TaW$_{3}$Se$_{6}$Te$_{2}$ (P-6m2) was studied in DFT-LDA (remark: doubtful: it includes the strain energy of another functional's geometry), where its ΔH$_{f}$ equals -0.41 eV atom⁻¹.
Y$_{3}$Si$_{5}$N$_{9}$O (Pbcm) was studied in DFT (PBEsol), where its ΔH$_{f}$ equals -1.66 eV atom⁻¹.
Within PET-OMat-S (machine-learned potential), As$_{2}$TeSeBr$_{2}$ (Cm) (remark: doubtful: it includes the strain energy of another functional's geometry) is found to have a ΔH$_{f}$ of -0.20 eV atom⁻¹.
Sn3PtS6Se2 (P3m1) was studied in PET-OMat-S (machine-learned potential) (remark: doubtful: it includes the strain energy of another functional's geometry), where its ΔH$_{f}$ equals -0.36 eV atom⁻¹.
Within HSE06 hybrid DFT, Li$_{5}$NI$_{2}$ (Immm) is found to have a ΔH$_{f}$ of -0.93 eV atom⁻¹.
InGa$_{6}$N$_{4}$Sb$_{3}$ (Cm) was studied in r2SCAN meta-GGA, where its ΔH$_{f}$ equals -0.05 eV atom⁻¹.
RhNiAgTi$_{3}$ (Amm2) was studied in BEEF-vdW, where its ΔH$_{f}$ equals -0.26 eV atom⁻¹.
Within SCAN, P$_{2}$S$_{2}$Se (R-3m) (remark: doubtful: it includes the strain energy of another functional's geometry) is found to have a ΔH$_{f}$ of 0.16 eV atom⁻¹.
Within r²SCAN+D3(BJ), ZrNiSn (zirconium nickel tin) (Cmcm) is found to have a ΔH$_{f}$ of -0.43 eV atom⁻¹.
Within DFT (PBEsol), TmBi2O4Cl (P4/mmm) is found to have a ΔH$_{f}$ of -1.97 eV atom⁻¹.
Ca$_{2}$Ti$_{2}$SnO$_{8}$ (C2/m) was studied in r²SCAN+rVV10, where its ΔH$_{f}$ equals -3.10 eV atom⁻¹.
ordered LiIn$_{0.5}$Ga$_{0.5}$SeTe (C2) was studied in rVV10 (remark: doubtful: it includes the strain energy of another functional's geometry), where its ΔH$_{f}$ equals -0.72 eV atom⁻¹.
Within r²SCAN-L, Cd$_{2}$MnPN$_{4}$ (Fmm2) (remark: doubtful: it includes the strain energy of another functional's geometry) is found to have a ΔH$_{f}$ of -0.16 eV atom⁻¹.
Within r²SCAN+rVV10, ZrNiCuSi$_{2}$ (I-4m2) is found to have a ΔH$_{f}$ of -0.72 eV atom⁻¹.
GaAl4Sb2As3 (I-4m2) was studied in SG4, where its ΔH$_{f}$ equals -0.21 eV atom⁻¹.
CdSr$_{2}$MoO$_{5}$ (Immm) was studied in vdW-DF2, where its ΔH$_{f}$ equals -2.51 eV atom⁻¹.
Within AM05, Li$_{3}$SbO$_{4}$ (lithium orthoantimonate) (C2/m) is found to have a ΔH$_{f}$ of -1.79 eV atom⁻¹.
AgYPo$_{2}$ (Imma) was studied in DFT-LDA (remark: doubtful: it includes the strain energy of another functional's geometry), where its ΔH$_{f}$ equals -0.48 eV atom⁻¹.
Zr$_{4}$Ru$_{2}$NiGa (R-3m) was studied in r2SCAN meta-GGA, where its ΔH$_{f}$ equals -0.50 eV atom⁻¹.
Within r2SCAN meta-GGA, BaCu$_{2}$Ga$_{5}$ (Immm) is found to have a ΔH$_{f}$ of -0.30 eV atom⁻¹.
Within SCAN, NbHf2SiC4 (P3m1) (remark: doubtful: it includes the strain energy of another functional's geometry) is found to have a ΔH$_{f}$ of -0.18 eV atom⁻¹.
CsRb2I3Br6 (C2/m) was studied in PET-OMAD-S (machine-learned potential), where its ΔH$_{f}$ equals -1.10 eV atom⁻¹.
TiIr$_{5}$ (F-43m) was studied in SevenNet-l3i5 (machine-learned potential), where its ΔH$_{f}$ equals 0.02 eV atom⁻¹.
SnGe$_{4}$C (Cm) was studied in LAK (remark: doubtful: it includes the strain energy of another functional's geometry), where its ΔH$_{f}$ equals 0.44 eV atom⁻¹.
Within GAM, La$_{3}$ScBiSb$_{3}$ (Amm2) is found to have a ΔH$_{f}$ of -0.63 eV atom⁻¹.
Within WC, Cd3Mg2Se5 (Imm2) (remark: doubtful: it includes the strain energy of another functional's geometry) is found to have a ΔH$_{f}$ of -0.83 eV atom⁻¹.
Within GAM, ordered Cd$_{0.75}$Mg$_{0.25}$Se$_{0.625}$Te$_{0.375}$ (P3m1) is found to have a ΔH$_{f}$ of -0.51 eV atom⁻¹.
LaWO4 (I41/a) was studied in DFT (PBEsol), where its ΔH$_{f}$ equals -2.68 eV atom⁻¹.
InAl$_{5}$PAs$_{5}$ (Pmm2) was studied in DFT-LDA (remark: doubtful: it includes the strain energy of another functional's geometry), where its ΔH$_{f}$ equals -0.43 eV atom⁻¹.
Within r2SCAN meta-GGA, ordered Zr$_{2}$Te$_{2.5}$S$_{0.5}$ (C2/m) is found to have a ΔH$_{f}$ of -1.19 eV atom⁻¹.
Ba$_{2}$ScBiZr$_{2}$O$_{9}$ (Cmmm) was studied in revTPSS (remark: doubtful: it includes the strain energy of another functional's geometry), where its ΔH$_{f}$ equals -2.94 eV atom⁻¹.
RbPrO$_{2}$ (R-3m) was studied in r2SCAN meta-GGA, where its ΔH$_{f}$ equals -2.91 eV atom⁻¹.